Simulation summary

bare Cu(111), surface Cu atom (bonded to H and 9 Cu; level with the adsorbate-free surface's top heavy atom; one of 2 alike) beside the adsorbed product of the step C5H5* → C5H4* + H* (earlier: Cp is adsorbed alone), coverage 1.14 per nm² by r2SCAN ΔSCF on r2SCAN+rVV10 geometries (remark: its lab check passed, but had no case like this; the product may have lower forms) → Cu 2p3/2 core-level binding energy (CLBE, Fermi-level reference, aligned to one measured peak) 932.72 eV, ΔE_B(Cu 2p3/2) relative to the substrate line -0.08 eV, initial-state term of ΔE_B(Cu 2p3/2) relative to the substrate line -0.16 eV, final-state contribution to the Cu 2p3/2 core-level shift relative to the substrate peak 0.08 eV